r²SCAN gives Zr3GeN (Cmcm) a defect-free London length λ_L calculated with r2SCAN, including the spin-orbit correction if any of 71 nm, a ξ_0 (clean limit, r2SCAN + any SOC correction) of 1915 nm, a product λ⟨ω²⟩ of EPC constant and mean square phonon frequency in r2SCAN, with any SOC correction of 303 meV² and a logarithmic average phonon frequency ω_log in r2SCAN, including any spin-orbit correction of 22.9 meV.
r²SCAN gives orthorhombic Sc2ZrN3 (Immm) a defect-free London length λ_L calculated with r2SCAN, including the spin-orbit correction if any of 41 nm, a ξ_0 (clean limit, r2SCAN + any SOC correction) of 3729 nm, a product λ⟨ω²⟩ of EPC constant and mean square phonon frequency in r2SCAN, with any SOC correction of 891 meV² and a logarithmic average phonon frequency ω_log in r2SCAN, including any spin-orbit correction of 44.9 meV.
r²SCAN gives La4P2Br3 (P-3m1) a defect-free London length λ_L calculated with r2SCAN, including the spin-orbit correction if any of 94 nm, a ξ_0 (clean limit, r2SCAN + any SOC correction) of 2088 nm, a product λ⟨ω²⟩ of EPC constant and mean square phonon frequency in r2SCAN, with any SOC correction of 98 meV² and a logarithmic average phonon frequency ω_log in r2SCAN, including any spin-orbit correction of 12.3 meV.
r²SCAN predicts that Zr2InN MAX phase has a defect-free London length λ_L calculated with r2SCAN, including the spin-orbit correction if any of 63 nm, a ξ_0 (clean limit, r2SCAN + any SOC correction) of 958 nm, a product λ⟨ω²⟩ of EPC constant and mean square phonon frequency in r2SCAN, with any SOC correction of 359 meV² and a logarithmic average phonon frequency ω_log in r2SCAN, including any spin-orbit correction of 21.0 meV.
r²SCAN gives Nb4GaC2 (Cmcm) a defect-free London length λ_L calculated with r2SCAN, including the spin-orbit correction if any of 72 nm, a ξ_0 (clean limit, r2SCAN + any SOC correction) of 492 nm, a product λ⟨ω²⟩ of EPC constant and mean square phonon frequency in r2SCAN, with any SOC correction of 529 meV² and a logarithmic average phonon frequency ω_log in r2SCAN, including any spin-orbit correction of 24.2 meV.
r²SCAN predicts that orthorhombic Sc4S3 (Cmmm) has a defect-free London length λ_L calculated with r2SCAN, including the spin-orbit correction if any of 79 nm, a ξ_0 (clean limit, r2SCAN + any SOC correction) of 2512 nm, a product λ⟨ω²⟩ of EPC constant and mean square phonon frequency in r2SCAN, with any SOC correction of 220 meV² and a logarithmic average phonon frequency ω_log of 20.9 meV.
r²SCAN predicts that Ba3Ag3In (Cmcm) has a defect-free London length λ_L calculated with r2SCAN, including the spin-orbit correction if any of 103 nm, a ξ_0 (clean limit, r2SCAN + any SOC correction) of 982 nm, a product λ⟨ω²⟩ of EPC constant and mean square phonon frequency in r2SCAN, with any SOC correction of 28 meV² and a logarithmic average phonon frequency ω_log in r2SCAN, including any spin-orbit correction of 6.8 meV.
r²SCAN gives B2 RuGa a defect-free London length λ_L calculated with r2SCAN, including the spin-orbit correction if any of 32 nm, a ξ_0 (clean limit, r2SCAN + any SOC correction) of 471 nm, a product λ⟨ω²⟩ of EPC constant and mean square phonon frequency in r2SCAN, with any SOC correction of 132 meV² and a logarithmic average phonon frequency ω_log of 14.9 meV.
r²SCAN gives rock-salt LaSe (Fm-3m) a defect-free London length λ_L calculated with r2SCAN, including the spin-orbit correction if any of 44 nm, a superconducting coherence length in the clean limit of 1144 nm, a product λ⟨ω²⟩ of EPC constant and mean square phonon frequency in r2SCAN, with any SOC correction of 77 meV² and a logarithmic average phonon frequency ω_log in r2SCAN, including any spin-orbit correction of 11.3 meV.
r²SCAN gives orthorhombic HoRhGe (Pnma) a defect-free London length λ_L calculated with r2SCAN, including the spin-orbit correction if any of 76 nm, a ξ_0 (clean limit, r2SCAN + any SOC correction) of 2033 nm, a product λ⟨ω²⟩ of EPC constant and mean square phonon frequency in r2SCAN, with any SOC correction of 92 meV² and a logarithmic average phonon frequency ω_log of 12.6 meV.
r²SCAN gives orthorhombic Ni3As2 (Ibam) a defect-free London length λ_L calculated with r2SCAN, including the spin-orbit correction if any of 56 nm, a ξ_0 (clean limit, r2SCAN + any SOC correction) of 2240 nm, a product λ⟨ω²⟩ of EPC constant and mean square phonon frequency in r2SCAN, with any SOC correction of 145 meV² and a logarithmic average phonon frequency ω_log in r2SCAN, including any spin-orbit correction of 17.0 meV.
r²SCAN gives MoB (I41/amd) a defect-free London length λ_L calculated with r2SCAN, including the spin-orbit correction if any of 42 nm, a ξ_0 (clean limit, r2SCAN + any SOC correction) of 951 nm, a product λ⟨ω²⟩ of EPC constant and mean square phonon frequency in r2SCAN, with any SOC correction of 666 meV² and a logarithmic average phonon frequency ω_log in r2SCAN, including any spin-orbit correction of 32.0 meV.